DFT results

r2SCAN+U run on CaVO2 (R-3m) finished: mean on-site force constant Φ_ii of Ca = 179 N/m, mean on-site force constant Φ_ii of V = 198 N/m, mean on-site force constant Φ_ii of O = 163 N/m
r2SCAN+rVV10 run on Ga2TeS4 (I4/m) finished: average phonon frequency of the Ga atoms = 179 cm-1, average phonon frequency of the Te atoms = 97 cm-1, average phonon frequency of the S atoms = 253 cm-1
r2SCAN + SOC run on Cu2ZnTiS4 (I-42m), n-type carriers (remark: The undoped crystal's own electrons and holes change the coefficient by 10 μV/K or more up to 10¹⁸ per cm³ at 600 K and up to 10¹⁹ at 900 K, and the second set's often at heavier doping and lower temperature too. Those values hang on the gap, and on giving electrons and holes the same relaxation time. r2SCAN usually makes a gap too narrow. HSE06 gives these bands a gap of 1.64 eV) finished: (S²σ/τ)_max at T = 300 K = 6.1 ×10¹⁰ W/(m K² s), (S²σ/τ)_max at T = 600 K = 18 ×10¹⁰ W/(m K² s), (S²σ/τ)_max at T = 900 K = 30 ×10¹⁰ W/(m K² s)
r2SCAN meta-GGA run on MnPF (P-1), at 300 K finished: cutoff frequency for 50% of the phonon heat transport in 100 nm grains = 66 cm-1, cutoff frequency for 90% of the phonon heat transport in 100 nm grains = 156 cm-1